Computed values

We ran HSE06@PBE on ordered W$_{0.75}$Mo$_{0.25}$O$_{3}$ [No. 47] ((010)-plane biaxial strain: +0.8%) and found that its theoretical smallest direct gap is 1.978 eV.

In experiments on ZnSe (P63mc), the band gap is 2.8 eV (wurtzite). When wurtzite ZnSe [P63mc] is calculated with rSCAN, the theoretical smallest direct gap is 1.897 eV.

We ran GFN1-xTB (tight binding) on B$_{2}$PAs [No. 160] (+2.4% (10-10) biaxial strain, out-of-plane dimension fixed) and found that its theoretical smallest direct gap is 2.505 eV.

When BaScGeF [P4/nmm] is calculated with DFT (PBEsol), the theoretical smallest direct gap is 0.559 eV.